Relaxed structures from a DFT study of Zr(NEtMe)4 adsorbed on GaN(0001), with NH2 on three in four of the top Ga atoms and NH3 on the rest

They can include metastable forms and reference structures, such as a clean host or a free molecule. Learned potentials proposed many of the starting structures, and made any amorphous part.

A slab (C12Ga48H68N64Zr), relaxed in r2SCAN+rVV10 with the first 57 atoms held:
193
Lattice="11.0056 0 0 -5.5028 9.5311 0 0 0 36" pbc="T T F"
H 1.828 0.011 5
H -0.904 1.588 5
H 1.828 3.165 5
H 7.331 3.188 5
H 4.598 4.766 5
H 7.33 6.342 5
H 1.827 6.365 5
H -0.904 7.942 5
H 1.828 9.52 5
N 7.339 0.003 6.02
N 4.586 1.588 5.954
N 10.085 1.588 6.02
N 1.836 3.18 6.02
N 7.339 3.174 6.02
N -0.917 4.766 5.954
N 4.582 4.766 6.02
N -3.667 6.357 6.02
N 1.836 6.351 6.02
N -0.921 7.942 6.02
N 4.586 7.943 5.954
N -3.667 9.528 6.02
Ga 3.708 0.068 6.603
Ga 0.917 1.588 6.64
Ga 6.341 1.589 6.604
Ga 3.708 3.109 6.603
Ga -1.795 3.245 6.604
Ga 0.839 4.766 6.603
Ga 6.42 4.766 6.64
Ga -1.795 6.286 6.603
Ga 3.708 6.422 6.603
Ga 0.917 7.943 6.64
Ga 6.342 7.943 6.603
Ga 3.708 9.463 6.604
N 3.668 0 8.56
N 9.171 0 8.56
N 0.917 1.589 8.56
N 6.42 1.589 8.56
N -1.834 3.177 8.56
N 3.668 3.177 8.56
N 0.917 4.766 8.56
N 6.42 4.766 8.56
N -1.834 6.354 8.56
N 3.668 6.354 8.56
N -4.586 7.943 8.56
N 0.917 7.943 8.56
Ga 1.834 0 9.198
Ga 7.337 0 9.198
Ga -0.917 1.589 9.198
Ga 4.586 1.589 9.198
Ga 1.834 3.177 9.198
Ga 7.337 3.177 9.198
Ga -0.917 4.766 9.198
Ga 4.586 4.766 9.198
Ga -3.668 6.354 9.198
Ga 1.834 6.354 9.198
Ga -0.917 7.943 9.198
Ga 4.586 7.943 9.198
N 1.836 0.004 11.143
N -0.912 1.587 11.138
N 4.586 1.587 11.146
N 1.83 3.172 11.137
N 7.338 3.183 11.138
N -0.919 4.766 11.146
N 4.592 4.765 11.136
N 1.832 6.36 11.137
N 7.334 6.354 11.144
N -0.915 7.94 11.143
N 4.587 7.944 11.146
N 1.83 9.528 11.138
Ga 9.166 0.005 11.782
Ga 0.917 1.587 11.806
Ga 6.428 1.593 11.781
Ga 3.665 3.182 11.777
Ga 9.172 3.169 11.783
Ga 0.923 4.767 11.777
Ga 6.421 4.765 11.802
Ga 3.667 6.349 11.777
Ga -1.839 6.356 11.789
Ga -4.581 7.948 11.79
Ga 0.916 7.944 11.803
Ga -1.834 9.526 11.79
N 9.159 0.006 13.724
N 0.918 1.585 13.746
N 6.432 1.599 13.723
N 3.662 3.184 13.716
N 9.176 3.163 13.726
N 0.926 4.768 13.715
N 6.42 4.765 13.74
N 3.668 6.346 13.715
N -1.844 6.35 13.742
N 0.914 7.943 13.742
N -4.583 7.957 13.742
N -1.826 9.523 13.742
Ga 4.592 1.599 14.283
Ga -0.909 4.756 14.287
Ga 4.574 7.943 14.286
Ga 1.848 0.013 14.41
Ga 7.324 0.001 14.394
Ga 10.094 1.576 14.403
Ga 1.83 3.18 14.391
Ga 7.346 3.188 14.398
Ga 4.586 4.763 14.393
Ga 1.839 6.356 14.39
Ga 7.319 6.357 14.394
Ga -0.914 7.926 14.406
N 7.202 0.068 16.309
N 1.971 0.174 16.312
N 10.104 1.427 16.32
N 4.641 1.693 16.272
N 1.733 3.204 16.306
N 7.474 3.283 16.313
N -0.856 4.679 16.283
N 4.616 4.669 16.309
N 1.904 6.43 16.302
N 7.12 6.394 16.292
N -0.822 7.768 16.31
N 4.48 7.936 16.28
H 4.674 2.699 16.529
H -0.009 4.14 16.548
H 3.594 7.466 16.547
H 5.484 1.196 16.6
H 1.844 2.225 16.585
H -1.72 4.208 16.597
H 5.406 5.253 16.593
H 1.003 6.831 16.576
H 5.279 7.405 16.639
H 4.501 8.918 16.6
H 8.067 0.453 16.683
H 3.792 1.27 16.657
H -0.066 1.88 16.682
H 9.35 1.987 16.71
H 7.386 2.351 16.712
H 2.561 3.651 16.689
H 6.655 3.765 16.675
H 3.816 5.159 16.699
H 1.87 5.494 16.697
H -0.789 5.63 16.655
H -3.582 7.266 16.705
H 1.696 8.649 16.669
H 1.087 0.112 16.806
H 7.595 5.642 16.779
H -1.694 7.567 16.785
H -0.423 8.585 16.761
H -2.89 9.061 16.758
H 5.515 2.971 18.604
H 0.533 7.871 18.599
H 3.055 2.452 18.679
H -2.635 5.96 18.731
H 6.62 7.558 18.716
H 7.133 1.055 18.844
H 2.206 8.035 19.141
H -4.023 9.235 19.09
H 7.813 2.581 19.428
H 1.325 6.51 19.371
C 1.227 7.605 19.409
C -3.932 8.214 19.478
C 7.042 1.829 19.611
C 5.664 2.463 19.57
N -2.522 7.883 19.63
C 3.291 2.105 19.695
C -2.3 6.445 19.662
N 4.606 1.499 19.792
H -1.236 6.22 19.781
H 2.505 1.39 19.978
H 5.598 3.261 20.329
H 3.189 2.969 20.37
H -2.831 5.941 20.484
Zr -1.043 9.102 20.504
H 7.235 1.364 20.582
H 5.203 8.33 20.576
N 0.737 8.101 20.677
C 6.256 8.105 20.766
H 6.31 7.1 21.189
H 2.227 5.804 21.349
H -4.374 8.808 21.514
H 2.615 8.268 21.591
C 1.617 7.849 21.8
C 1.765 6.372 22.159
H 0.789 5.93 22.37
N -1.61 9.412 22.447
H 3.706 1.941 22.53
H -1.803 7.32 22.518
H 1.222 8.392 22.664
H 2.394 6.255 23.044
C 3.683 1.09 23.217
C -1.904 8.193 23.176
H -2.934 8.185 23.564
H 2.677 1.075 23.67
H 5.722 1.373 23.878
H -1.224 8.028 24.023
C 4.722 1.315 24.313
H 4.523 2.248 24.846
H 4.716 0.508 25.047

A slab (C12Ga48H68N64Zr), relaxed in r2SCAN+rVV10 with the first 57 atoms held:
193
Lattice="11.0056 0 0 -5.5028 9.5311 0 0 0 36" pbc="T T F"
H 1.828 0.011 5
H -0.904 1.588 5
H 1.828 3.165 5
H 7.331 3.188 5
H 4.598 4.766 5
H 7.33 6.342 5
H 1.827 6.365 5
H -0.904 7.942 5
H 1.828 9.52 5
N 7.339 0.003 6.02
N 4.586 1.588 5.954
N 10.085 1.588 6.02
N 1.836 3.18 6.02
N 7.339 3.174 6.02
N -0.917 4.766 5.954
N 4.582 4.766 6.02
N -3.667 6.357 6.02
N 1.836 6.351 6.02
N -0.921 7.942 6.02
N 4.586 7.943 5.954
N -3.667 9.528 6.02
Ga 3.708 0.068 6.603
Ga 0.917 1.588 6.64
Ga 6.341 1.589 6.604
Ga 3.708 3.109 6.603
Ga -1.795 3.245 6.604
Ga 0.839 4.766 6.603
Ga 6.42 4.766 6.64
Ga -1.795 6.286 6.603
Ga 3.708 6.422 6.603
Ga 0.917 7.943 6.64
Ga 6.342 7.943 6.603
Ga 3.708 9.463 6.604
N 3.668 0 8.56
N 9.171 0 8.56
N 0.917 1.589 8.56
N 6.42 1.589 8.56
N -1.834 3.177 8.56
N 3.668 3.177 8.56
N 0.917 4.766 8.56
N 6.42 4.766 8.56
N -1.834 6.354 8.56
N 3.668 6.354 8.56
N -4.586 7.943 8.56
N 0.917 7.943 8.56
Ga 1.834 0 9.198
Ga 7.337 0 9.198
Ga -0.917 1.589 9.198
Ga 4.586 1.589 9.198
Ga 1.834 3.177 9.198
Ga 7.337 3.177 9.198
Ga -0.917 4.766 9.198
Ga 4.586 4.766 9.198
Ga -3.668 6.354 9.198
Ga 1.834 6.354 9.198
Ga -0.917 7.943 9.198
Ga 4.586 7.943 9.198
N 1.835 0.003 11.145
N -0.912 1.585 11.137
N 4.586 1.587 11.146
N 1.83 3.172 11.136
N 7.337 3.183 11.138
N -0.919 4.766 11.146
N 4.592 4.765 11.136
N 1.832 6.361 11.136
N 7.333 6.354 11.143
N -0.915 7.94 11.143
N 4.587 7.944 11.146
N 1.829 9.529 11.138
Ga 9.164 0.004 11.782
Ga 0.916 1.588 11.804
Ga 6.427 1.593 11.783
Ga 3.664 3.182 11.777
Ga 9.171 3.168 11.78
Ga 0.924 4.767 11.777
Ga 6.421 4.766 11.804
Ga 3.667 6.349 11.777
Ga -1.84 6.356 11.79
Ga -4.582 7.946 11.791
Ga 0.917 7.944 11.803
Ga -1.833 9.526 11.79
N 9.156 0.005 13.724
N 0.917 1.588 13.744
N 6.431 1.6 13.724
N 3.661 3.186 13.715
N 9.175 3.16 13.721
N 0.928 4.768 13.714
N 6.421 4.768 13.744
N 3.667 6.345 13.715
N -1.847 6.351 13.742
N 0.916 7.945 13.743
N -4.585 7.953 13.744
N -1.824 9.523 13.743
Ga 4.589 1.602 14.285
Ga -0.909 4.755 14.279
Ga 4.571 7.942 14.287
Ga 1.845 0.013 14.398
Ga 7.323 0.004 14.4
Ga 10.092 1.576 14.4
Ga 1.833 3.182 14.397
Ga 7.347 3.189 14.398
Ga 4.585 4.762 14.395
Ga 1.839 6.357 14.389
Ga 7.319 6.356 14.407
Ga -0.91 7.926 14.403
N 7.189 0.078 16.316
N 1.983 0.155 16.299
N 10.103 1.413 16.316
N 4.64 1.699 16.272
N 1.71 3.177 16.308
N 7.48 3.282 16.311
N -0.856 4.663 16.262
N 4.628 4.661 16.307
N 1.911 6.436 16.302
N 7.119 6.4 16.311
N -0.843 7.723 16.303
N 4.467 7.937 16.281
H 4.686 2.704 16.535
H -0.014 4.113 16.526
H 3.574 7.472 16.54
H 5.481 1.189 16.585
H 1.839 2.197 16.574
H -1.723 4.198 16.58
H 5.406 5.261 16.59
H -0.776 5.611 16.64
H 1.007 6.822 16.587
H 4.491 8.921 16.596
H 8.058 0.443 16.699
H 3.789 1.287 16.662
H -0.061 1.859 16.671
H 9.358 1.981 16.713
H 7.393 2.346 16.699
H 6.66 3.76 16.675
H 3.817 5.118 16.713
H 1.899 5.501 16.699
H -3.641 7.296 16.715
H 5.256 7.4 16.651
H -1.734 7.47 16.712
H 1.653 8.661 16.682
H -2.843 9.046 16.696
H 1.116 0.058 16.816
H 2.493 3.644 16.758
H 7.612 5.677 16.823
H -0.475 8.509 16.827
H 6.036 2.281 18.632
H 0.737 5.562 18.634
H 5.791 0.095 18.709
H -0.11 3.2 18.703
H 1.855 1.248 18.814
H -1.448 9.306 18.887
H 3.204 5.974 19.046
H 0.196 0.771 19.134
H 5.323 3.819 19.092
H -1.354 4.357 19.209
C -0.495 9.351 19.42
C 1.221 0.701 19.528
C 5.651 2.854 19.485
C -0.385 3.927 19.472
H -3.974 9.172 19.478
C 0.674 5.007 19.585
H -0.262 8.349 19.792
N 1.973 4.48 19.936
C 2.974 5.528 20.026
N 4.566 2.178 20.162
H 6.505 3.024 20.161
H 0.359 5.755 20.337
H -0.497 3.384 20.413
H 3.922 5.134 20.424
C 4.915 0.822 20.569
H 2.663 6.344 20.698
H 9.799 0.161 20.849
N 1.369 1.247 20.86
Zr 2.726 2.796 20.876
H 5.87 0.833 21.12
H 4.159 0.462 21.282
C 10.163 0.554 21.8
H -4.505 8.969 21.849
C 0.682 0.495 21.888
H 9.811 1.583 21.897
H 5.637 3.341 22.529
H 0.877 3.748 22.54
H 4.209 9.492 22.599
H 1.003 0.88 22.861
N 2.921 3.312 22.86
H 5.191 1.801 23.263
C 1.648 3.845 23.316
C 5.278 2.873 23.448
H 1.711 4.913 23.576
C 3.944 3.455 23.871
H 4.071 4.522 24.128
H 6.026 3.024 24.228
H 1.276 3.307 24.2
H 3.612 2.966 24.802

A slab (C12Ga48H68N64Zr), relaxed in r2SCAN+rVV10 with the first 57 atoms held:
193
Lattice="11.0056 0 0 -5.5028 9.5311 0 0 0 36" pbc="T T F"
H 1.828 0.011 5
H -0.904 1.588 5
H 1.828 3.165 5
H 7.331 3.188 5
H 4.598 4.766 5
H 7.33 6.342 5
H 1.827 6.365 5
H -0.904 7.942 5
H 1.828 9.52 5
N 7.339 0.003 6.02
N 4.586 1.588 5.954
N 10.085 1.588 6.02
N 1.836 3.18 6.02
N 7.339 3.174 6.02
N -0.917 4.766 5.954
N 4.582 4.766 6.02
N -3.667 6.357 6.02
N 1.836 6.351 6.02
N -0.921 7.942 6.02
N 4.586 7.943 5.954
N -3.667 9.528 6.02
Ga 3.708 0.068 6.603
Ga 0.917 1.588 6.64
Ga 6.341 1.589 6.604
Ga 3.708 3.109 6.603
Ga -1.795 3.245 6.604
Ga 0.839 4.766 6.603
Ga 6.42 4.766 6.64
Ga -1.795 6.286 6.603
Ga 3.708 6.422 6.603
Ga 0.917 7.943 6.64
Ga 6.342 7.943 6.603
Ga 3.708 9.463 6.604
N 3.668 0 8.56
N 9.171 0 8.56
N 0.917 1.589 8.56
N 6.42 1.589 8.56
N -1.834 3.177 8.56
N 3.668 3.177 8.56
N 0.917 4.766 8.56
N 6.42 4.766 8.56
N -1.834 6.354 8.56
N 3.668 6.354 8.56
N -4.586 7.943 8.56
N 0.917 7.943 8.56
Ga 1.834 0 9.198
Ga 7.337 0 9.198
Ga -0.917 1.589 9.198
Ga 4.586 1.589 9.198
Ga 1.834 3.177 9.198
Ga 7.337 3.177 9.198
Ga -0.917 4.766 9.198
Ga 4.586 4.766 9.198
Ga -3.668 6.354 9.198
Ga 1.834 6.354 9.198
Ga -0.917 7.943 9.198
Ga 4.586 7.943 9.198
N 1.836 0.002 11.144
N -0.913 1.585 11.137
N 4.586 1.586 11.146
N 1.831 3.173 11.136
N 7.337 3.182 11.138
N -0.918 4.766 11.146
N 4.591 4.764 11.136
N 1.832 6.359 11.137
N 7.334 6.353 11.144
N -0.915 7.939 11.144
N 4.587 7.943 11.146
N 1.829 9.527 11.137
Ga 9.164 0.002 11.78
Ga 0.917 1.588 11.8
Ga 6.427 1.591 11.782
Ga 3.665 3.181 11.777
Ga 9.172 3.169 11.78
Ga 0.923 4.766 11.779
Ga 6.421 4.765 11.802
Ga 3.666 6.348 11.778
Ga -1.839 6.355 11.791
Ga -4.582 7.946 11.79
Ga 0.917 7.943 11.805
Ga -1.832 9.525 11.791
N 9.155 0.001 13.721
N 0.917 1.587 13.738
N 6.432 1.597 13.724
N 3.663 3.183 13.716
N 9.176 3.162 13.722
N 0.926 4.766 13.719
N 6.421 4.766 13.74
N -1.845 6.348 13.744
N 3.665 6.343 13.716
N 0.915 7.942 13.745
N -4.584 7.952 13.743
N -1.825 9.523 13.744
Ga 4.592 1.6 14.288
Ga -0.909 4.753 14.291
Ga 4.572 7.939 14.287
Ga 1.843 0.014 14.399
Ga 7.323 0 14.401
Ga 10.093 1.572 14.388
Ga 1.832 3.177 14.394
Ga 7.346 3.187 14.393
Ga 4.585 4.761 14.392
Ga 1.838 6.354 14.396
Ga 7.32 6.353 14.403
Ga -0.912 7.924 14.405
N 7.182 0.068 16.316
N 1.987 0.166 16.299
N 10.113 1.413 16.301
N 4.644 1.691 16.282
N 1.738 3.194 16.308
N 7.474 3.277 16.306
N -0.856 4.661 16.284
N 4.626 4.668 16.305
N 1.904 6.426 16.312
N 7.126 6.403 16.305
N -0.833 7.738 16.304
N 4.471 7.937 16.281
H 4.689 2.695 16.544
H -0.009 4.12 16.545
H 3.581 7.473 16.547
H 5.485 1.177 16.595
H -0.049 1.863 16.647
H 1.851 2.216 16.589
H -1.719 4.19 16.605
H 5.417 5.255 16.583
H 0.999 6.822 16.584
H 5.263 7.403 16.65
H 4.495 8.922 16.592
H 8.034 0.455 16.713
H 3.786 1.276 16.655
H 9.366 1.977 16.699
H 7.378 2.341 16.693
H 2.561 3.644 16.7
H 6.653 3.761 16.662
H 3.826 5.154 16.702
H 1.874 5.488 16.702
H -0.785 5.606 16.669
H -3.623 7.304 16.691
H 1.662 8.652 16.684
H -2.846 9.042 16.684
H 1.124 0.069 16.822
H 7.634 5.694 16.823
H -1.701 7.468 16.75
H -0.452 8.529 16.811
H -0.289 2.744 18.606
H -2.043 8.757 18.634
H -4.287 7.56 18.797
H 9.224 1.102 18.931
H 7.719 2.032 18.927
H 6.947 4.443 18.854
H 0.085 7.294 18.922
H 5.426 5.317 19.06
H 0.311 4.293 19.177
H -4.351 9.272 19.274
C -0.155 3.36 19.503
C -3.944 8.291 19.534
C 8.421 1.488 19.563
C 6.117 4.616 19.553
C -2.427 8.344 19.583
H 5.594 3.653 19.656
N -1.824 7.058 19.847
C -0.375 7.144 19.911
H 7.899 0.631 19.996
H 0.566 2.832 20.149
N -1.396 3.618 20.198
H 0.058 6.213 20.313
H -2.113 9.072 20.353
H -4.363 7.994 20.498
H -0.036 7.957 20.572
C 8.96 2.399 20.664
N 6.614 5.148 20.807
Zr -2.345 5.328 20.865
H 9.658 1.826 21.297
H 8.121 2.681 21.321
H 4.846 6.175 21.255
H 4.316 3.731 21.561
C 5.571 5.503 21.746
C 4.823 4.31 22.336
H -2.927 7.481 22.417
H 0.095 3.777 22.571
H 6.023 6.074 22.564
N -1.819 5.725 22.819
H 5.518 3.649 22.858
H 4.065 4.645 23.048
C -2.313 7.034 23.21
H -1.304 3.078 23.39
H -1.495 7.741 23.418
C -0.47 3.773 23.506
C -0.973 5.162 23.848
H -0.114 5.83 24.033
H -2.941 6.98 24.111
H 0.178 3.396 24.299
H -1.528 5.123 24.8

A slab (C12Ga48H68N64Zr), relaxed in r2SCAN+rVV10 with the first 57 atoms held:
193
Lattice="11.0056 0 0 -5.5028 9.5311 0 0 0 36" pbc="T T F"
H 1.828 0.011 5
H -0.904 1.588 5
H 1.828 3.165 5
H 7.331 3.188 5
H 4.598 4.766 5
H 7.33 6.342 5
H 1.827 6.365 5
H -0.904 7.942 5
H 1.828 9.52 5
N 7.339 0.003 6.02
N 4.586 1.588 5.954
N 10.085 1.588 6.02
N 1.836 3.18 6.02
N 7.339 3.174 6.02
N -0.917 4.766 5.954
N 4.582 4.766 6.02
N -3.667 6.357 6.02
N 1.836 6.351 6.02
N -0.921 7.942 6.02
N 4.586 7.943 5.954
N -3.667 9.528 6.02
Ga 3.708 0.068 6.603
Ga 0.917 1.588 6.64
Ga 6.341 1.589 6.604
Ga 3.708 3.109 6.603
Ga -1.795 3.245 6.604
Ga 0.839 4.766 6.603
Ga 6.42 4.766 6.64
Ga -1.795 6.286 6.603
Ga 3.708 6.422 6.603
Ga 0.917 7.943 6.64
Ga 6.342 7.943 6.603
Ga 3.708 9.463 6.604
N 3.668 0 8.56
N 9.171 0 8.56
N 0.917 1.589 8.56
N 6.42 1.589 8.56
N -1.834 3.177 8.56
N 3.668 3.177 8.56
N 0.917 4.766 8.56
N 6.42 4.766 8.56
N -1.834 6.354 8.56
N 3.668 6.354 8.56
N -4.586 7.943 8.56
N 0.917 7.943 8.56
Ga 1.834 0 9.198
Ga 7.337 0 9.198
Ga -0.917 1.589 9.198
Ga 4.586 1.589 9.198
Ga 1.834 3.177 9.198
Ga 7.337 3.177 9.198
Ga -0.917 4.766 9.198
Ga 4.586 4.766 9.198
Ga -3.668 6.354 9.198
Ga 1.834 6.354 9.198
Ga -0.917 7.943 9.198
Ga 4.586 7.943 9.198
N 1.834 0.003 11.145
N -0.912 1.586 11.138
N 4.585 1.587 11.145
N 1.829 3.172 11.137
N 7.337 3.183 11.137
N -0.919 4.767 11.146
N 4.592 4.765 11.137
N 1.832 6.359 11.136
N 7.334 6.355 11.144
N -0.916 7.94 11.144
N 4.588 7.944 11.146
N 1.83 9.528 11.136
Ga 9.165 0.004 11.781
Ga 0.917 1.588 11.806
Ga 6.426 1.593 11.779
Ga 3.664 3.182 11.777
Ga 9.172 3.17 11.78
Ga 0.922 4.766 11.78
Ga 6.421 4.767 11.803
Ga 3.666 6.349 11.776
Ga -1.84 6.355 11.792
Ga -4.581 7.946 11.794
Ga 0.917 7.943 11.8
Ga -1.834 9.527 11.79
N 9.156 0.004 13.722
N 0.917 1.587 13.746
N 6.43 1.598 13.718
N 3.66 3.185 13.716
N 9.176 3.163 13.721
N 0.925 4.767 13.719
N 6.423 4.768 13.742
N -1.846 6.35 13.745
N 3.665 6.346 13.714
N 0.916 7.942 13.737
N -4.584 7.954 13.75
N -1.827 9.527 13.742
Ga 4.591 1.603 14.285
Ga -0.91 4.755 14.293
Ga 4.571 7.941 14.287
Ga 1.844 0.015 14.409
Ga 7.321 0.001 14.392
Ga 10.091 1.576 14.396
Ga 1.831 3.18 14.398
Ga 7.348 3.185 14.39
Ga 4.585 4.763 14.389
Ga 1.838 6.356 14.393
Ga 7.321 6.355 14.412
Ga -0.909 7.93 14.394
N 7.17 0.075 16.302
N 1.989 0.165 16.313
N 10.107 1.421 16.31
N 4.644 1.693 16.279
N 1.735 3.194 16.314
N 7.464 3.277 16.303
N -0.864 4.651 16.283
N 4.623 4.675 16.3
N 1.9 6.437 16.306
N 7.126 6.402 16.315
N -0.849 7.74 16.291
N 4.461 7.942 16.282
H 4.688 2.697 16.542
H -0.019 4.107 16.545
H 3.567 7.481 16.542
H 5.488 1.178 16.586
H 1.855 2.217 16.593
H 6.631 3.756 16.636
H -1.728 4.181 16.601
H 5.413 5.264 16.577
H 0.995 6.834 16.574
H 4.487 8.928 16.592
H 8.026 0.458 16.696
H 3.787 1.277 16.652
H -0.056 1.87 16.661
H 9.361 1.98 16.717
H 7.373 2.345 16.7
H 2.553 3.651 16.706
H 3.822 5.158 16.698
H 1.868 5.503 16.706
H -0.794 5.588 16.683
H -3.662 7.308 16.712
H -1.733 7.445 16.686
H 5.247 7.405 16.658
H 1.64 8.662 16.678
H -2.854 9.036 16.709
H 1.12 0.089 16.832
H 7.64 5.704 16.842
H -0.514 8.537 16.822
H 6.7 4.393 18.62
H -0.045 6.691 18.585
H 8.878 0.67 18.708
H -2.162 7.672 18.785
H 6.634 1.798 18.899
H -0.039 2.069 18.983
H 0.2 5.013 19.027
H 5.525 5.603 19.11
H 5.114 3.876 19.191
H 6.57 0.111 19.416
C 5.918 4.607 19.365
C -0.188 5.968 19.404
C 8.503 1.037 19.678
C 6.987 1.092 19.656
N -1.61 5.832 19.688
C -2.283 7.118 19.731
H -3.356 6.984 19.898
C -0.458 2.263 19.982
N 9.098 2.319 19.982
H -0.027 3.214 20.331
H 1.706 6.514 20.316
H 8.832 0.29 20.422
H -1.911 7.782 20.526
H 6.592 1.412 20.623
Zr 8.485 4.184 20.616
C 0.656 6.404 20.602
H -0.08 1.484 20.661
N 6.468 4.521 20.7
H 4.445 6.44 20.935
H 0.318 7.363 21.001
H 0.591 5.665 21.405
H 4.657 4.024 21.629
C 5.503 4.72 21.761
C 4.962 6.146 21.85
H 5.778 6.854 22.022
H -2.343 6.298 22.523
N -1.943 4.237 22.584
H 5.983 4.457 22.708
H 4.25 6.237 22.673
H -1.201 2.317 22.809
C -2.007 5.532 23.232
C -1.429 3.183 23.436
H -1.023 5.851 23.608
H -0.478 3.504 23.894
H 7.675 2.397 24.102
H -2.709 5.553 24.076
C 8.611 2.753 24.538
H 9.041 1.946 25.136
H 8.379 3.577 25.215

The free adsorbate (C12H32N4Zr), relaxed in r2SCAN+rVV10:
49
C12H32N4Zr
Zr -0.081 0.105 -0.217
C 2.711 -2.591 1.211
C 2.693 -1.135 0.749
N 1.733 -0.858 -0.304
C 2.102 -1.417 -1.59
H 1.727 -2.88 1.588
H 2.977 -3.27 0.399
H 3.44 -2.733 2.012
H 3.704 -0.849 0.415
H 2.453 -0.498 1.605
H 1.354 -1.156 -2.348
H 3.07 -1.027 -1.939
H 2.169 -2.513 -1.581
C 0.543 1.603 3.661
C -0.51 1.537 2.556
N -0.496 0.303 1.792
C -0.951 -0.848 2.545
H 1.544 1.487 3.24
H 0.395 0.82 4.406
H 0.496 2.564 4.177
H -1.508 1.69 3.003
H -0.346 2.371 1.865
H -0.275 -1.114 3.369
H -1.02 -1.726 1.894
H -1.951 -0.684 2.975
C 2.173 2.255 -2.011
C 0.817 2.882 -1.748
N -0.077 1.976 -1.067
C -1.394 2.547 -0.858
H 2.076 1.381 -2.658
H 2.639 1.928 -1.079
H 2.839 2.967 -2.5
H 0.943 3.803 -1.153
H 0.37 3.203 -2.703
H -2.043 1.849 -0.304
H -1.908 2.775 -1.804
H -1.356 3.473 -0.266
C -3.928 -0.917 -1.454
C -2.527 -0.756 -2.04
N -1.456 -1.141 -1.142
C -1.385 -2.571 -0.915
H -4.687 -0.581 -2.164
H -4.028 -0.33 -0.538
H -4.143 -1.959 -1.211
H -2.381 0.291 -2.329
H -2.46 -1.342 -2.973
H -0.478 -2.821 -0.355
H -1.342 -3.126 -1.865
H -2.237 -2.966 -0.344
